First-principles data

Calculations on VW3Cr4 in P4/mmm with PBEsol+DMFT yield a maximum long-time d-shell magnetic moment in the paramagnetic phase of 0.163 μB, a largest unscreened (instantaneous) d-shell local moment of 1.891 μB and a quasi-particle mass in units of the bare band mass of 1.186.
With PET-MAD-S 1.6+D3(BJ) (machine-learned potential), we obtain for a Tl-on-Hg substitution (TlHg) in Cu2HgSiSe4 in Pmn21 (1 in 4) an energy of substitution of 0.22 eV.
With LDA, we obtain for the (110) SrSiAs2 surface in I-42d (12.6 Å film) a theoretical Eg of 1.00 eV.
Calculations on the aluminum vanadium oxide AlVO4 in Fd-3m with PET-OMAD-S (machine-learned potential) yield a Voigt–Reuss–Hill shear modulus of 35.38 GPa, an aggregate Young's modulus Y (VRH) of 100.4 GPa, a frequency of the highest optical mode at Γ in the computed cell of 966.8 1/cm and a Poisson's ratio (Voigt–Reuss–Hill average) of 0.419.
Calculations on a neutral Y antisite on the Al site (YAl) (9-fold site) in intermetallic Y3PdAl5 in P31m (27-atom cell) with r2SCAN yield a density of electronic states g(E) within roughly 0.4 eV on either side of the Fermi level of 0.418 states/eV per atom.
Calculations on the (010) ordered Mg0.5Cd0.5S0.5Se0.5 surface in Pm (18.7 Å film) with HSE12 yield an EA of 3.67 eV.
With PBEsol, we obtain for the (10-10) InGeBr3 surface in R-3 (8.4 Å film) a mean distance to the closest neighbouring atom of 2.679 Å, a vertical distance between the film's topmost and bottommost nuclei of 7.895 Å and a minimum nearest-neighbour distance of 2.445 Å.
Calculations on the (100) surface of Ba2Y2Ge2O in I4/mmm (11.6 Å film) with r2SCAN yield a WF of 2.89 eV.
With r2SCAN, we obtain for the lanthanum yttrium indium telluride LaY2In3Te6 in C2/m a cell length a of 7.778 Å, a b of 13.46 Å and a length of lattice vector c of 8.487 Å.
Calculations on a two-dimensional (2D) nanosheet of HfNAt in Pmmn (2 layers) with sX-LDA yield an ionisation energy of 5.88 eV.
With r²SCAN+D3(BJ)-ATM, we obtain for a neutral Zr antisite on the Ti site (ZrTi) in ordered Zr0.6Ti0.4N in I4/mmm (50-atom cell, from the pure elements) (remark: doubtful: it includes the strain energy of another functional's geometry) a defect formation energy of -0.31 eV.
Calculations on a neutral Cd vacancy (site 1 of 4) in Cd2ZnSSe2 in Pm (48-atom cell) with AM05 (remark: doubtful: the moment doesn't fit the electron count, so bands are partly filled on this k-mesh) yield a net spin magnetization integrated over the cell of 0.758 μB and a maximum spin magnetic moment on a single atom of 0.123 μB.
Calculations on an As-on-Bi substitution (AsBi) in Bi2Se3O10 in C2/c (1 in 4) with SCAN+rVV10 yield a theoretical maximum gap around the Fermi energy of 4.043 eV and a theoretical HOMO-LUMO energy gap ΔEHL of 4.043 eV.
With PBEsol, we obtain for the (10-10) intermetallic Sc2FeCo3 surface in P63/mmc (12.6 Å film) a surface energy γ of 2.19 J/m².
Calculations on a Pd-on-Pt substitution (PdPt) (site 2 of 3) in intermetallic Pt5Zn in P4/mmm (1 in 20) with r2SCAN yield a cell length a of 2.768 Å, a length of lattice vector c of 11.67 Å, an average of the 12 shortest interatomic distances from the doping site of 2.752 Å and a volume change per atom of -0.167 %.
Calculations on Ti5Pt4Pd in P4/mmm with r2SCAN yield a cell length a of 2.806 Å and a length of lattice vector c of 19.39 Å.
With SevenNet-l3i5+D3(BJ) (machine-learned potential), we obtain for a neutral P-on-Cu antisite in Ca2Mg2CuP3 in P63/mmc (48-atom cell, from the pure elements) a defect formation energy of 1.08 eV.
Calculations on a Zn-on-Hg substitution (ZnHg) (2-fold site) in Hg3PI3 in Pm (1 in 12) with B3PW91 yield a theoretical maximum gap around the Fermi energy of 2.030 eV and a theoretical HOMO-LUMO energy gap ΔEHL of 2.030 eV.
Calculations on the cadmium zinc telluride Cd5ZnTe6 in R3 with BLYP yield a theoretical maximum gap around the Fermi energy of 0.664 eV and a theoretical HOMO-LUMO energy gap ΔEHL of 0.664 eV.
Calculations on the (100) Na2BaSiSe4 surface in I-42m (3.7 Å film) with HSE12s yield an EA of 3.41 eV.
With PBEsol, we obtain for ordered BaCu2Te1.25Se0.75 in Pm a me* of 0.42 m_e.
Calculations on the tantalum tin sulfide TaSn3S8 in P-3m1 with BEEF-vdW yield a density of electronic states g(E) within roughly 0.4 eV on either side of the Fermi level of 0.189 states/eV per atom.
Calculations on a (100) slab of copper selenide Cu8Se in I4/mmm (11.7 Å film) with PBEsol (remark: doubtful: the cells may differ in a second way, such as a distortion that only some of them made, so their differences needn't come from the stated change) yield a WF of 4.90 eV.
With vdW-DF-cx, we obtain for the strontium iridium zinc oxide SrIrZnO5 in C2/c a density of electronic states g(E) within roughly 0.4 eV on either side of the Fermi level of 0.620 states/eV per atom, an electron spin polarization in an energy window around EF of -4.42 % and a maximum spin magnetic moment on a single atom of 0.711 μB.
Calculations on the (101) intermetallic PdAgSn4 surface in P4/mmm (15.1 Å film) with PBEsol yield a surface energy γ of 0.60 J/m².
With PET-MAD-S 1.6 (machine-learned potential), we obtain for RhPt2Pd8 in C2/m a formation enthalpy of -0.01 eV/atom.
With WC, we obtain for a Bi-on-Nb substitution (BiNb) (4-fold site) in niobium silicide Nb5Si3 in Fmmm (1 in 20) (remark: doubtful: it includes the strain energy of another functional's geometry) an energy of substitution of 5.51 eV.
Calculations on the (11-20) surface of Co3AgCu2 in P3m1 (7.7 Å film) with optPBE-vdW yield a density of electronic states g(E) within roughly 0.2 eV on either side of the Fermi level of 0.876 states/eV per atom, an electron spin polarization in an energy window around EF of -59.00 % and a maximum spin magnetic moment on a single atom of 1.829 μB.
With PBEsol+D3(BJ), we obtain for Cu2GeTe3 in Cm a theoretical Eg of 0.00 eV.
With r2SCAN, we obtain for Cr2FeGaN in P4/mmm (remark: doubtful: the cell may not be fully relaxed) a cell length a of 3.890 Å and a length of lattice vector c of 3.907 Å.
With HSE06+D3(BJ), we obtain for the indium selenide InSe in Cm a theoretical Eg of 1.15 eV. In experiments on InSe (phase not stated), the band gap is 1.19 eV (single crystal, 293 K).
With HSE06, we obtain for KRbCdCl2Br2 in Cmcm a calculated density of 3.329 g/cm³, a mean distance to the closest neighbouring atom of 2.880 Å, a cell length a of 7.456 Å, a b of 16.78 Å, a length of lattice vector c of 7.459 Å and a mean bond length at the Rb site for 9-fold coordination of 3.598 Å.